DFT results

## HfTa2C3 in No. 139
PBE results
density of states within about 0.2 eV of the Fermi level: 0.283 states/eV per atom

## W3MoB8 in P3m1
PET-MAD-S 1.6 (machine-learned potential) results
formation energy: -0.4 eV/atom

## chalcopyrite ZnGeAs2 in I-42d, (110) surface, 10.2 Å film
r2SCAN results
calculated smallest direct gap: 0.884 eV
experimental value: bulk ZnGeAs2 (chalcopyrite, I-42d): band gap = 1.15 eV (300 K)

## InSbTe3 in No. 12, ultrathin sheet, 2 layers
PBE+D3(BJ) results
cleavage energy: 0.4 J/m2

## Mg3H2Cl4 (100) in No. 139, 14.6 Å film
HSE06@PBE results
calculated band gap: 5.2 eV

## SnGe2 in No. 8
PBE+D3(BJ) results
volume: 27 Å³/atom

## LaCuSbO (100) in No. 129, 6.1 Å film
r2SCAN results
work function: 2.4 eV

## bcc Fe (110) in No. 229, 10.0 Å film
PBE results
density of states within about 0.2 eV of the Fermi level: 1.189 states/eV per atom
spin polarisation near the Fermi level: 12.27 %
largest spin moment on one atom: 2.549 μB

## CoAl2 in No. 10
LDA results
density of states within about 0.2 eV of the Fermi level: 0.538 states/eV per atom

## Ta2Nb3CN4 in No. 8, neutral hydrogen interstitial (H_i), 30-atom cell
PBEsol results
largest shift of a host atom: 0.055 Å

## hübnerite (MnWO4), (001) facet, 7.5 Å film
r2SCAN results
remark: doubtful: it includes the strain energy of another functional's geometry
surface energy: 1.2 J/m2

## cubic CsPbBr3 in No. 221
r2SCAN results
lattice constant a: 5.937 Å
density: 4.602 g/cm³
mean distance to the nearest neighbour: 3.214 Å
mean distance from Pb to its 6 nearest neighbours: 2.968 Å
experimental value: a = 5.874 Å (cubic perovskite); CsPbBr3 (orthorhombic, Pnma): density = 4.86 g/cm³

## WSSe in No. 160, ultrathin sheet, 3 layers
PBEsol+D3(BJ)-ATM results
remark: doubtful
ionization energy: 3.8 eV

## AuGaAl (110) in No. 99, 6.5 Å film
MACE-MPA-0 (machine-learned potential) results
surface energy: 0.6 J/m2

## In2AsBi in No. 99, ultrathin sheet, 1 layer
r2SCAN results
calculated band gap: 0.0 eV

## rutile GeO2 (001), 4.3 Å film
PBEsol results
distance between the film's outermost nuclei: 3.219 Å

## AlGaCO in No. 6
PBE+D3(BJ) results
formation energy: -0.8 eV/atom

## ordered In0.8Al0.2As0.4Sb0.6 (010) in No. 8, 8.9 Å film
HSE06 results
calculated band gap: 1.6 eV

## ordered In0.2Ga0.8P0.6As0.4 (11-20) in No. 160, 4.0 Å film
PBE results
remark: doubtful: it includes the strain energy of another functional's geometry
surface energy: 0.5 J/m2

## Li2HfF6 (11-20) in No. 162, 7.5 Å film
PBE results
electron affinity: 3.1 eV

## Sn3ZnO4 in No. 25
PBE+D3(BJ) results
lowest optical phonon at the zone centre (negative if imaginary): 59.10 cm⁻¹

## B6P in No. 166, neutral vacant boron site (Va_B) (next to 6 B), 28-atom cell
PBE results
mean outward shift of the defect site's first shell of neighbours: 0.039 Å
largest shift of a host atom: 0.251 Å

## ordered In0.8Al0.2P0.6As0.4 (11-20) in No. 160, 8.2 Å film
PBE results
remark: doubtful: it includes the strain energy of another functional's geometry
surface energy: 0.5 J/m2

## ordered Ta0.5Nb0.5N in No. 26
PET-OMAD-S (machine-learned potential) results
lowest optical phonon at the zone centre (negative if imaginary): 87.63 cm⁻¹